Calculated properties

Formula	Symmetry	System	Functional	Result
cubic GaP	F-43m	Cu_Ga at the P core of the 30° Shockley partial dislocation, Burgers vector 1/6⟨112⟩, line along ⟨110⟩, glide plane (111), core structure: glide set, with its core atoms paired along the line, one defect per 15.4 Å of line	r2SCAN	distance from Cu to its nearest atom (in the bulk, charge -2) 2.26 Å; Löwdin charge of Cu (in the bulk, charge -2) 0.78 e
hexagonal ZnO	P63mc	substitutional Cu on the Zn site at a mixed-type threading dislocation with b = a + c, b = 1/3⟨11-23⟩, line direction [0001], slip plane (1-100), lowest-energy core found, one defect every 10.4 Å along the line	r2SCAN	distance from Cu to its nearest atom (at the core, charge 0) 1.84 Å; Löwdin charge of Cu (at the core, charge 0) 1.08 e; Hirshfeld moment of Cu (at the core, charge 0) 0.58 μB; distance of its best site from the core's centre (charge 0) 3.5 Å; excess Voronoi volume of its best site in the clean core (charge 0) 5.8 %